Calculations on the (001) surface plane of PdSn (Pnma) (slab thickness = 12.6 Å) with PBEsol yield a surface energy σ of 1.17 J/m².
With r2SCAN, we obtain for ScAlCl6 (R-3) a calculated largest gap near E_F of 3.491 eV and a calculated highest occupied to lowest unoccupied eigenvalue gap of 3.491 eV.
With PBE, we obtain for Se_I in Na3Cl2I (P-3m1) (+2.4% biaxial strain in the (0001) plane (indexed on the ordered cell), 1 in 4) (remark: doubtful) a net spin magnetization integrated over the cell of 1 Bohr magnetons.
With LDA, we obtain for Ga2NP (R3m) (remark: doubtful) an average DOS within approximately ±0.4 eV of the Fermi level of 0.068 states/eV per atom.
Calculations on InAl2P2As (P3m1) with SevenNet-0 (machine-learned potential) yield a Hill shear modulus of 30.97 GPa, a VRH-averaged elastic modulus E of 81.04 GPa, an elastic tensor component C11 of 117.0 GPa, an elastic tensor component C12 of 49.78 GPa, an elastic tensor component C13 of 45.15 GPa and an elastic tensor component C33 of 120.1 GPa.
With MACE-MPA-0 (machine-learned potential), we obtain for the (11-20) surface plane of ordered Ga0.75Al0.25N (P3m1) (slab thickness = 6.4 Å) a surface energy σ of 1.66 J/m².
Calculations on ordered BaSnHf1.5Zr0.5O6 (Cm) with MACE-MPA-0+D3(BJ) (machine-learned potential) yield a ΔE_f of -3.15 eV atom⁻¹.
With PBEsol, we obtain for Mg3SiGe2N3P3 (P31m) a theoretical density of 3.221 g cm⁻³, an average nearest-neighbour interatomic distance of 1.976 angstrom, a unit-cell parameter a of 6.120 angstrom, a cell length c of 6.059 angstrom, a mean shortest distance from Ge to any other atom of 1.813 angstrom and a mean shortest distance from Si to any other atom of 1.683 angstrom.
When NiO (Fm-3m) is measured, the formation enthalpy is -57.5 kcal/mol (298 K). Calculations on NiO (nickel(II) oxide) (P42/mmc) with PBEsol yield a ΔE_f of -0.91 eV atom⁻¹.
With revPBE, we obtain for the (001) surface of HfNi4As2 (P42/mnm) (3.8 Å film) an average DOS within approximately ±0.2 eV of the Fermi level of 1.057 states/eV per atom.
With PBEsol, we obtain for the (010) surface plane of ordered In0.2Ga0.8P0.2Sb0.8 (Cm) (slab thickness = 8.6 Å) an electron affinity of 3.99 eV.
Experiment gives undoped CsLaZnTe3 (orthorhombic, Cmcm) a band gap of 2.12 eV (approximate). With PBE, we obtain for a neutral Cs vacancy in CsLaZnTe3 (Cmcm) (36-atom cell) a calculated largest gap near E_F of 1.647 eV and a calculated highest occupied to lowest unoccupied eigenvalue gap of 0.000 eV.
In experiments on undoped InGaO3 (β-Ga2O3 type, C2/m), the band gap is 3.3 eV (approximate). With LDA, we obtain for neutral V_Ga in InGaO3 (R3c) (40-atom host supercell) a calculated largest gap near E_F of 1.997 eV and a calculated highest occupied to lowest unoccupied eigenvalue gap of 0.000 eV.
With PBEsol, we obtain for SiGe2N4 (I-42d) a theoretical density of 5.080 g cm⁻³, an average nearest-neighbour interatomic distance of 1.773 angstrom, a unit-cell parameter a of 6.735 angstrom, a cell length c of 6.611 angstrom, a mean bond length at the Ge site for 4-fold coordination of 1.850 angstrom and a mean bond length at the Si site for 4-fold coordination of 1.743 angstrom.
With r2SCAN, we obtain for a film with its surfaces parallel to the (110) planes of AlAs (aluminum arsenide) (thickness ≈ 14 Å) an electron affinity of 4.48 eV.
Calculations on P_As in chalcopyrite magnesium silicon arsenide (1 out of 16) with PBEsol yield a substitutional energy of -0.24 eV.
With rSCAN, we obtain for Sb substituting for S (next to 3 Hf) in HfZrS4 (P-3m1) (1 in 16) (remark: doubtful: the moment doesn't fit the electron count, so bands are partly filled on this k-mesh) a net spin magnetization integrated over the cell of 0.556 Bohr magnetons and a largest on-site spin moment of 0.136 Bohr magnetons.
Calculations on ordered Sn0.25Ge0.75 (R3m) with PBEsol yield an atomic volume of 25.8 Å³ per atom.
Calculations on ordered Hg0.2Zn0.8S0.6Te0.4 (R3m) with PBEsol yield a calculated band gap of 0.00 eV.
With LDA, we obtain for the (100) surface plane of ordered W0.5Mo0.5Si2 (C2/m) (slab thickness = 7.8 Å) an average DOS within approximately ±0.2 eV of the Fermi level of 0.508 states/eV per atom.
Calculations on tetragonal lanthanum niobate with optB88-vdW (remark: doubtful: it includes the strain energy of another functional's geometry) yield a ΔE_f of -3.48 eV atom⁻¹.
With PBEsol, we obtain for the (010) surface plane of Fe2Co2PtNi (Amm2) (slab thickness = 3.6 Å) a surface energy σ of 2.66 J/m².
Calculations on Co2NiSi6 (I4/mmm) with LDA yield an average DOS within approximately ±0.2 eV of the Fermi level of 0.248 states/eV per atom.
Calculations on a neutral Zr-on-Hf antisite in HfZrO4 (Pc) (24-atom cell, from the pure elements) with MACE-MPA-0 (machine-learned potential) yield an E_form of 0.63 eV.
Calculations on CaCdGeP2 (P63mc) with PBEsol yield a unit-cell parameter a of 3.957 angstrom, a cell length c of 16.71 angstrom, a theoretical density of 4.208 g cm⁻³, an average nearest-neighbour interatomic distance of 2.570 angstrom and a shortest interatomic distance of 2.509 angstrom.
Calculations on Al2GaPAs2 (P1) with PBEsol yield a ΔE_f of -0.42 eV atom⁻¹.
With LDA, we obtain for Cl_O (3-fold site) in Ba2LaNbO6 (C2/m) (1 out of 18) (remark: doubtful: it includes the strain energy of another functional's geometry) a substitutional energy of 3.38 eV.
Calculations on neutral v_O (next to 1 Ti and 2 V) in TiVO4 (Cmmm) (24-atom host supercell) with AM05 yield an average DOS within approximately ±0.4 eV of the Fermi level of 0.443 states/eV per atom, a spin polarisation near the Fermi level of 72.66 %, a net spin magnetization integrated over the cell of 5.969 Bohr magnetons and a largest on-site spin moment of 1.301 Bohr magnetons.
With r2SCAN, we obtain for Ta_Hf (site 1 of 2) in Hf4NbN5 (R-3m) (Ta doping level: 8.33%) a unit-cell parameter a of 3.177 angstrom, a cell length c of 38.77 angstrom, an average bond length at the dopant site (6 nearest neighbors) of 2.277 angstrom and a per-atom volume change ΔV/V_0 of -0.455 %.
Calculations on LaYO3 (lanthanum yttrium oxide) (C2/m) with PBE (remark: doubtful: it includes the strain energy of another functional's geometry) yield a ΔE_f of -3.36 eV atom⁻¹.
With SevenNet-0 (machine-learned potential), we obtain for the (111) surface of Cu2O (Pn-3m) (5.0 Å film) a surface energy σ of 0.73 J/m².
With r2SCAN, we obtain for Pd substituting for Au in Li2AuGe (F-43m) (1 in 8) a unit-cell parameter a of 6.151 angstrom, an average bond length at the dopant site (8 nearest neighbors) of 2.620 angstrom and a per-atom volume change ΔV/V_0 of -0.966 %.